Within PET-OMat-S (machine-learned potential), rhombohedral ZnHfO₃ (R3̄) is found to have a wavenumber of the lowest-lying optical phonon at the Brillouin zone centre (negative if imaginary) of 99.15 cm^-1.
Within r2SCAN+D3(BJ)-ATM, monoclinic Ca₂Ti₂SnO₈ (C2/m) is found to have a wavenumber of the lowest-lying optical phonon at the Brillouin zone centre (negative if imaginary) of 66.77 cm^-1, a one-third of the trace of the high-frequency dielectric tensor of 4.040 and a mean long-wavelength refractive index of 2.010.